{"formula": "Ba2HfSe2S2", "sg": "I4/mmm, no. 139", "case": "substitutional Nb on the Hf site (Nb_{Hf})", "xc": "r2SCAN+rVV10 with HSE06 band edges", "remark": "further charges may be stable", "number of unpaired electrons in the +1 charge state": 0.00, "number of unpaired electrons in the 0 charge state": 1}
{"formula": "BaGa2H2", "sg": "P-3m1, no. 164", "case": "(10-11) face, outermost layer Ga, subsurface Ba and, on the other side, outermost layer H, subsurface H", "xc": "r2SCAN", "mean surface energy γ [J/m²]": 0.78, "directionally averaged mean tensile surface stress f [N/m]": 0.8}
{"formula": "sapphire (alumina)", "case": "substitutional N on the O site next to an Al vacancy (N_{O}–V_{Al})", "xc": "PBE0", "remark": "N_O–v_Al can rearrange into a lower defect; the host may rearrange around v_Al(+1); v_Al can rearrange into a lower defect", "pairing energy (N_{O}••• + V_{Al}• -> (N_{O}–V_{Al})••••, energy released on pairing) [eV]": 5.84}
{"formula": "4H-SiC", "sg": "P63mc", "case": "Cl on C's site next to a vacancy of Si", "xc": "HSE06", "remark": "shallow levels aren't counted", "q_max (most positive stable charge) [e]": 2, "most negative stable charge state [e]": -1}
{"formula": "zinc-blende SiGe", "sg": "F-43m, no. 216", "case": "substitutional As on the Si site next to substitutional As on the Si site (As_{Si}–As_{Si}), modeled as an ordered alloy", "xc": "HSE06", "remark": "As_Si–As_Si can rearrange into a lower defect", "pairing energy (Fermi level at the conduction band minimum, energy released on pairing) [eV]": -0.09, "pairing energy (neutral pair from neutral constituents, energy released on pairing) [eV]": -0.09}
{"formula": "C7H7CaNO6", "sg": "C2/c, no. 15", "xc": "r2SCAN+rVV10", "computed Eg (monolayer) [eV]": 3.99, "computed minimum vertical band gap of the free-standing layer [eV]": 4.02}
{"formula": "GaTi8N4", "sg": "I4/m, no. 87", "case": "(110) face, outermost layer half a plane of Ga, subsurface Ti", "xc": "r2SCAN", "vertical relaxation of surface gallium (negative towards the centre of the slab) [Å]": -0.31}
{"formula": "Ba2ZnSi2O7", "sg": "C2/c, no. 15", "case": "Zn vacancy (V_{Zn})", "xc": "DD-RSH-CAM", "double acceptor level (-1/-2) above Ev [eV]": 3.40, "double acceptor level (-1/-2) below Ec [eV]": 4.68}